Relaxed structures from a DFT study of the aqueous cleavage of the Si-Ge bond of Si(GeH3)F2-GeH3 (a cluster model of SiGe) by HF; 3 further explicit waters

They can include metastable forms and fragments. Learned potentials proposed many of the starting structures.

The products' complex (3 F, 2 Ge, 13 H, 3 O and 1 Si atoms, singlet), relaxed in B3LYP-D4 in a continuum of water:
22
pbc="F F F"
F 3.011 -1.679 -0.225
Si 1.732 -0.663 -0.394
F 1.025 -1.715 -1.531
Ge 1.799 1.102 -2.002
Ge -1.977 1.532 -0.042
F 2.317 0.313 0.867
O -0.09 -0.05 2.944
O -1.713 -2.335 0.034
O 0.394 -1.049 0.65
H 2.129 2.484 -1.397
H 2.88 0.798 -3.067
H 0.459 1.226 -2.758
H -2.883 2.713 -0.436
H -2.031 0.459 -1.143
H -2.473 0.931 1.286
H -1.557 -3.148 -0.473
H 0.248 -0.618 1.573
H -0.749 0.655 2.832
H -2.242 -1.768 -0.553
H -0.532 2.026 0.126
H 0.677 0.385 3.353
H -0.424 -1.599 0.357

An intermediate (3 F, 2 Ge, 13 H, 3 O and 1 Si atoms, singlet), relaxed in B3LYP-D4 in a continuum of water:
22
pbc="F F F"
F 2.711 0.759 0.562
Si 1.071 0.682 -0.019
F -0.655 0.568 -0.482
Ge 0.959 3.039 -0.451
Ge 1.715 -0.946 -1.664
F -2.496 -2.455 1.029
O -2.001 -1.585 -1.108
O -1.594 -0.561 2.457
O 0.576 0.106 1.526
H 0.578 3.321 -1.925
H 2.28 3.798 -0.178
H -0.137 3.713 0.412
H 2.237 -2.236 -0.982
H 2.88 -0.424 -2.54
H 0.588 -1.379 -2.633
H -1.403 -2.163 -1.613
H -0.649 -0.252 2.02
H -1.483 -0.755 -0.928
H 1.291 0.009 2.175
H -2.22 0.183 2.4
H -1.978 -1.326 1.915
H -2.269 -2.097 0.026
